Simulation summary

| Formula | Case | Functional | Remark | Result |
|---|---|---|---|---|
| the reaction N2O* → NO* + N* on Rh(111) precovered with 3.0 PF3 per nm² | 1.01 nm² cell | harmonic transition-state theory on RPBE//rev-vdW-DF2 | the saddle is mainly another motion than the bond's breaking | log10 of the forward rate constant in s⁻¹ at 200 °C 8.0; log10 of the forward rate constant in s⁻¹ at 300 °C 8.7; log10 of the forward rate constant in s⁻¹ at 400 °C 9.2; log10 of the backward rate constant in site⁻¹ s⁻¹ at 300 °C and unit coverages -1.7; log10 of the reactive sticking probability at 300 °C, assuming no blocking by the layer -6.8 |
| the reaction BH3* + F* → BH2* + HF* on Ir(211) precovered with 12.8 F per nm² | 1.09 nm² cell | harmonic transition-state theory on RPBE//rev-vdW-DF2 | the layer rearranges into a higher form than its reference, and a lower one may exist | log10(kf/s⁻¹) at 200 °C, per site at unit coverages -6.3; log10(kf/s⁻¹) at 300 °C, per site at unit coverages -2.8; log10(kf/s⁻¹) at 400 °C, per site at unit coverages -0.4 |
| adsorbed CH3CH(CH3)OH → adsorbed CH3CH(CH2)OH + adsorbed H on Ru(0001) bearing 3.1 Me-amd ligands per nm² | 1.59 nm² cell, Me-amd: N,N'-dimethylacetamidinate | harmonic transition-state theory on RPBE//rev-vdW-DF2 | the barrier may be too high, as the path starts above the reactants' lowest state; may be too fast, as any rise to the separated fragments isn't counted; the reactant is unbound in this method, so this means little | log10 of the forward rate constant in s⁻¹ at 200 °C -15.5; log10 of the forward rate constant in s⁻¹ at 300 °C -11.0; log10 of the forward rate constant in s⁻¹ at 400 °C -7.8 |
| reaction MoO(acac)2(OH)* + H* → MoO(acac)2* + H2O* on Mo(111) | acac: acetylacetonate | harmonic transition-state theory on RPBE//rev-vdW-DF2 | close to its periodic image, so may depend on the cell's size; the barrier may be far too high, as the path may not begin at the reactant's lowest pose; only an estimate, as no saddle converged | log10(kf/s⁻¹) at 200 °C, per site at unit coverages -18.5; log10(kf/s⁻¹) at 300 °C, per site at unit coverages -13.0; log10(kf/s⁻¹) at 400 °C, per site at unit coverages -9.1 |